Q: What does r2SCAN give for the S_{O} defect in cubic perovskite SrFeO3 (space group Pm-3m, No. 221) (1-in-24 replacement)?
A: The average distance from the impurity site to the 2 nearest atoms is 2.145 Å and the ΔV_atom/V_atom is 3.635 %.

Q: What does PBEsol give for the Cl_{Se} defect (site 2 of 4) in KAsSe2 (space group Cc, No. 9) (1-in-16 replacement) (remark: doubtful: the result may have an error that comes from the set-up or the analysis)?
A: The average distance from the impurity site to the 2 nearest atoms is 2.756 Å.

Task: estimate the r2SCAN result for the Fe_{Cu} defect (next to 2 Cu) in La3NiCu3 (space group P-1, No. 2) (1-in-12 replacement) (remark: doubtful: the cells may differ in a second way, such as a distortion that only some of them made, so their differences needn't come from the stated change).
Answer: average distance from the impurity site to the 2 nearest atoms 2.400 Å

Q: What does r2SCAN give for Br substituting for F (site 3 of 6) in a sheet of Nb2AgF12 (1 in 24) (remark: doubtful: the cells may differ in a second way, such as a distortion that only some of them made, so their differences needn't come from the stated change)?
A: The average distance from the impurity site to the 2 nearest atoms is 2.488 Å.

Q: What does HSE06 give for the Cl_{Mg} defect in MgC2 (space group P42/mnm, No. 136) (1-in-16 replacement) (remark: doubtful: the cell's symmetry or starting geometry may have kept it from a lower structure)?
A: The average distance from the impurity site to the 2 nearest atoms is 2.000 Å.

Task: estimate the PBEsol result for the Bi_{Se} defect (next to 2 As) in As2Se5 (space group Fdd2, No. 43) (1-in-20 replacement).
Answer: average distance from the impurity site to the 2 nearest atoms 2.778 Å and ΔV_atom/V_atom -8.920 %

Q: What does r2SCAN give for the P_{O} defect (site 2 of 4) in KB2TaO6 (space group Pmn21, No. 31) (1-in-24 replacement)?
A: The average distance from the impurity site to the 2 nearest atoms is 2.559 Å and the ΔV_atom/V_atom is 3.478 %.

Task: estimate the r2SCAN result for the Mg_{Au} defect in K4AuCuAs2 (space group C2/m, No. 12) (1-in-4 replacement) (remark: doubtful: the k-mesh, or the interpolation on it, may be too coarse).
Answer: average distance from the impurity site to the 2 nearest atoms 2.543 Å

Q: What does HSE06 give for the Cl_{O} defect (site 1 of 3) in a sheet of SnI2O6F2 (1-in-18 replacement) (remark: doubtful: a label or description may not fit the structure that was computed)?
A: The average distance from the impurity site to the 2 nearest atoms is 2.669 Å.

Q: What does r2SCAN give for Cl substituting for O in Ba2CdPoO6 (space group Fm-3m) (1 in 24)?
A: The average distance from the impurity site to the 2 nearest atoms is 2.436 Å and the ΔV_atom/V_atom is 4.019 %.

Q: What does HSE06 give for the F_{O} defect (site 2 of 4) in CaMnGe2O7 (space group C2, No. 5) (1-in-21 replacement) (remark: doubtful: the result may have an error that comes from the set-up or the analysis)?
A: The average distance from the impurity site to the 2 nearest atoms is 2.016 Å.

Q: What does r2SCAN give for H substituting for O in AgBO2 (space group I-42d) (1 in 16)?
A: The average distance from the impurity site to the 2 nearest atoms is 1.858 Å and the ΔV_atom/V_atom is 5.279 %.

Q: What does r2SCAN give for the Re_{Zr} defect in Zr3O (space group P6322, No. 182) (1-in-18 replacement) (remark: doubtful)?
A: The average distance from the impurity site to the 2 nearest atoms is 2.196 Å.

Q: What does r2SCAN give for the Al_{Ga} defect (4-fold site) in SrFeGa4 (space group Pmma, No. 51) (1-in-16 replacement) (remark: doubtful: a label or description may not fit the structure that was computed)?
A: The average distance from the impurity site to the 2 nearest atoms is 2.340 Å.

Task: estimate the HSE06 result for the Te_{Br} defect (4-fold site) in CsBr3 (space group Pnma, No. 62) (1-in-24 replacement) (remark: doubtful: the cells may differ in a second way, such as a distortion that only some of them made, so their differences needn't come from the stated change).
Answer: average distance from the impurity site to the 2 nearest atoms 2.641 Å

Task: estimate the HSE06 result for As substituting for O (5-fold site) in BaAl2O4 (space group P6322) (3.12% As).
Answer: average distance from the impurity site to the 2 nearest atoms 2.436 Å and ΔV_atom/V_atom 2.123 %

Task: estimate the r2SCAN result for the Mo_{Nb} defect in Nb8Fe2PdSb4 (space group C2, No. 5) (1-in-16 replacement) (remark: doubtful: the cells may differ in a second way, such as a distortion that only some of them made, so their differences needn't come from the stated change).
Answer: average distance from the impurity site to the 2 nearest atoms 2.588 Å